gaseous AlHMe2⁺, doublet, cation of: hydridodimethylaluminium (DMAH)
functional: ωB97X-D3(BJ)
lowest Hirshfeld spin population on one methyl ligand: 0.09
highest Hirshfeld spin population on one methyl ligand: 0.73

InGaZnO4 in a low-density amorphous state at 5.24 g/cm³, O atom (bonded to 2 In and 2 Zn at 1.89 to 2.38 Å), quenched, defect-free, sample ID 3
functional: HSE06 on r²SCAN geometries
remark: such values missed their lab check; a learned potential made the glass
quadrupole coupling C_Q of ¹⁷O: -2.19 MHz

clean Si(001)-2×1, reaction AsH3(g) → AsH2* + H* (dissociative adsorption; AsH2 goes to the Si atom and H to the P atom) at the two atoms of one dimer (bare Si and bare P), 2.36 nm² cell
functional: RPBE//r²SCAN+rVV10
remark: r2SCAN+rVV10 missed its lab check on barriers; the adsorbed state is at another site
activation barrier (from the adsorbed state): 0.86 eV

amorphous Ta2O5 surface bearing 4.7 OH groups per nm², reaction Ru(tmm)(CO)3 → Ru(tmm)(CO)2* + CO (Ru(tmm)(CO)3 = tricarbonyl(trimethylenemethane)ruthenium) at a full inhibitor layer of acetic acid (bound by AcOH + OH* → C2H3O2* + H2O; 3.9 per nm²), 1.27 nm² supercell
functional: r²SCAN+rVV10
remark: an unconfirmed saddle; one patch of a glass that a learned potential made; the reference layer relaxed to a lower form; the slab has a lower form
reacting Ru-O distance at the transition state: 2.73 Å
reacting Ru-C distance at the transition state: 2.90 Å

near-interfacial nitrogen vacancy in the Si3N4/Si(111) system, 2.9 Å deep in the a-Si3N4 layer measured from interface 2, bonded to 3 Si
functional: TASK
remark: one site in one model; includes a wider rearrangement of the stack; the same calculation in HSE06 missed its lab check
effective correlation energy U (charge 0): -2.44 eV

gaseous Zr(CF3)(OMe)3, name: trimethoxo(trifluoromethyl)zirconium
functional: ωB97X-D3(BJ)
zero-point energy: 3.752 eV

gas-phase reaction SiMe3(O2CH) → SiHMe3 + CO2
functional: ωB97M(2)//PBE0-D3(BJ)
remark: not checked against measurements
activation enthalpy at 298 K (one step): 235.9 kJ/mol

the reaction CH3CH2CH* → CH3CH2C* + H* on Si-terminated hexagonal MoSi2(10-11)
functional: r²SCAN+rVV10//rev-vdW-DF2
remark: the same calculation in rev-vdW-DF2 missed its lab check
activation barrier from the adsorbed reactant: 0.89 eV

reaction CoCp2* + H* → Co(Cp)* + CpH* on Co/Si-terminated CoSi(100)
functional: harmonic transition-state theory on r²SCAN+rVV10//rev-vdW-DF2
remark: the same calculation in rev-vdW-DF2 missed its lab check on barriers; the energy of spin polarization is rev-vdW-DF2's; may be too high, as its change with spin is borrowed; the path may rise further; only an estimate, as no saddle converged; the slab's lower magnetic state isn't used
log10 of the forward rate constant in s⁻¹ (200 °C, per site at unit coverages): -5.6
log10 of the forward rate constant in s⁻¹ (300 °C, per site at unit coverages): -2.3
log10 of the forward rate constant in s⁻¹ (400 °C, per site at unit coverages): 0.0
log10 of the backward rate constant in s⁻¹ (300 °C, per site at unit coverages): -18.9

amorphous phase of In-Ga-Zn-O with 1:3:2 cation stoichiometry, Ga atom (with a share of the trapped electrons; neighbours O at 1.85, 1.89 and 1.95 Å; nearest metal Ga at 2.54 Å; 2.38 Å from the defect) at interstitial H (charge -1; as a hydroxyl; nearest metals Ga at 2.4 Å, In at 2.7 Å, In at 2.8 Å, Ga at 3.1 Å and Zn at 3.4 Å)
functional: r²SCAN
remark: such values missed their lab check; a learned potential made the glass; metals trap two of the electrons, and in HSE06 such forms are almost never as stable as charge +1
quadrupole coupling C_Q of ⁷¹Ga: -19.6 MHz
field-gradient asymmetry η: 0.53

gaseous RuF2, name: ruthenium difluoride
functional: ωB97M-V without VV10//ωB97X-D3(BJ)
dipole moment: 0.00 D

silicon carbide (#186), substitutional Pb on the Si site at the (3,1) single Shockley stacking fault on the (0001) plane, 4H stacking, Zhdanov indices ordered towards the Si face, total charge 0 e
functional: r²SCAN (VASP)
relaxation volume (far from the fault): 12.4 Å³